Simulation summary

TASK on r2SCAN+rVV10 geometries predicts that the Nb(110)/w-AlN(0001)/Nb(110) capacitor in short circuit (monodomain ferroelectric 8 cation layers thick, bcc Nb strained to be commensurate with it, sharp interfaces) (remark: the same calculation in r2SCAN+rVV10 missed its lab check; includes any change in the interface's bonding) has a change in electron Schottky barrier height on polarization reversal (P away from minus toward the electrode) of -0.63 eV.
PBEsol on r2SCAN+rVV10 geometries gives the Pt(001)/w-Al0.67Sc0.33N(0001)/Pt(001) capacitor in short circuit (single-domain ordered-alloy slab with 8 cation planes, minority cations forming zigzag chains, fcc platinum strained to fit the slab, atomically abrupt interfaces) (remark: the same calculation in r2SCAN+rVV10 missed its lab check; the electrode is strained by up to 5.8%; includes any change in the interface's bonding) a change in electron Schottky barrier height on polarization reversal (P away from minus toward the electrode) of -0.19 eV.
PBEsol on r2SCAN+rVV10 geometries gives a shorted capacitor of polar (Pca21) Hf0.5Zr0.5O2 (001) between W(110) electrodes (8 cation planes thick, ordered alloy, bcc W strained to fit the film, abrupt single-domain model, polarization counted from cubic fluorite, with Y in place of all the outermost cations and 1/2 O removed for each outermost cation at its top interface, at the bottom electrode) (remark: the same calculation in r2SCAN+rVV10 missed its lab check; includes any change in the interface's bonding) a change in electron Schottky barrier height on polarization reversal (P away from minus toward the electrode) of -0.47 eV.
PBEsol with a finer k-mesh on r2SCAN+rVV10 geometries predicts that the short-circuited NiSi2/o-ZrO2/NiSi2 heterostructure (polar Pca2_1 phase, Si-terminated electrodes, all layers (111)-oriented) (6-cation-layer film, CaF2-type NiSi2 electrodes strained to the film's lattice, monodomain, sharp interfaces, polarization referenced to the cubic fluorite phase) (remark: the same calculation in r2SCAN+rVV10 missed its lab check; the electrode is strained by up to 5.6%; includes any change in the interface's bonding) has a change in electron Schottky barrier height on polarization reversal (P away from minus toward the electrode) of -0.32 eV.
PBEsol on r2SCAN+rVV10 geometries gives wurtzite GaN(0001) sandwiched between short-circuited Ti-terminated TiB2(0001) electrodes (8 cation layers, AlB2-type TiB2 pseudomorphic to the film, single ferroelectric domain, abrupt junctions) (remark: the same calculation in r2SCAN+rVV10 missed its lab check; the electrode is strained by up to 5.2%; carriers spilled into the film in r2SCAN+rVV10, so barriers and fields reflect a pinned band edge, not the interface; includes any change in the interface's bonding) a change in electron Schottky barrier height on polarization reversal (P away from minus toward the electrode) of -0.85 eV.
TASK on r2SCAN+rVV10 geometries predicts that a shorted capacitor of wurtzite AlN (0001) between C-ended TaC(111) electrodes (8 cation planes thick, rock-salt TaC strained to fit the film, abrupt single-domain model) (remark: the same calculation in r2SCAN+rVV10 missed its lab check; includes any change in the interface's bonding) has a change in electron Schottky barrier height on polarization reversal (P away from minus toward the electrode) of -1.86 eV.
spin-polarized r2SCAN+rVV10 on geometries relaxed without spin predicts that an orthorhombic (Pca2_1) Hf0.5Zr0.5O2(111) ferroelectric capacitor with Ti(0001) electrodes at zero bias (single-domain ordered-alloy slab with 6 cation planes, hexagonal close-packed titanium strained to match it, abrupt contacts, P = 0 for cubic fluorite) (remark: the same calculation in r2SCAN+rVV10 missed its lab check; the electrode is strained by up to 7.9%; an electrode reconstructed; includes any change in the interface's bonding) has a change in electron Schottky barrier height on polarization reversal (P away from minus toward the electrode) of -0.15 eV.
r2SCAN+rVV10 gives tetragonal-phase (P4mm) PbTiO3(001) with SrO-terminated SrRuO3(001) top and bottom contacts shorted together (17 cation planes thick, ending in TiO2, cubic perovskite SrRuO3 strained to fit the film, abrupt single-domain model, with Hf in place of all the outermost cations at its top interface, at the bottom electrode) (remark: this method missed its lab check; sensitive to spin; a band edge is near the Fermi level in r2SCAN+rVV10, so carriers may spill into the film; carriers spilled into the film in r2SCAN+rVV10, so barriers and fields reflect a pinned band edge, not the interface; includes any change in the interface's bonding) a change in electron Schottky barrier height on polarization reversal (P away from minus toward the electrode) of 2.06 eV, an n-type Schottky barrier shift for P away from the electrode relative to P toward it, rescaled to a thick ferroelectric layer of 3.17 eV and a λ_eff of 0.153 Å.